DFT results

bare RuAl (110) substrate, C atom (bonded to 3 H and C; one of 3 alike) of intact adsorbed (2,4-dimethylpentadienyl)(ethylcyclopentadienyl)ruthenium, coverage = 1.00/nm2
functional: PBEsol ΔSCF on r²SCAN+rVV10 geometries
remark: its lab check passed, but had no case like this; partly dissociated, with a bond stretched by over 18%
binding energy Eb of the carbon 1s level with respect to the Fermi energy after calibration to one experimental line: 284.94 eV

gaseous bromine (Br2), Br atom (bonded to Br; one of 2 alike), isolated molecule
functional: HSE06 ΔSCF on r²SCAN+rVV10 geometries
Br 3d5/2 XPS binding energy on the vacuum scale with single-line experimental calibration: 77.44 eV
chemical shift ΔEb of the bromine 3d5/2 binding energy relative to bromine bonded to hydrogen in HBr vapour: 0.08 eV

isolated Li⁰–Zr⁰ atom pair, lowest electronic state found, unrestricted calculation
functional: scalar-relativistic r²SCAN
remark: spin-contaminated, so the true ground state's may differ
number of unpaired electrons (nα − nβ) at r = 1.2 Å: 1
number of unpaired electrons (nα − nβ) at r = 1.3 Å: 1
number of unpaired electrons (nα − nβ) at r = 1.4 Å: 1
number of unpaired electrons (nα − nβ) at r = 1.5 Å: 1

Ca-Zr co-doped wurtzite AlN with 12.5% Ca and 12.5% Zr on the cation sites, no applied stress, one SQS realization with cell contents Al36Ca6Zr6N48
functional: PBEsol
remark: not checked against measurements
a-axis lattice parameter: 3.269 Å
c-axis lattice constant: 5.071 Å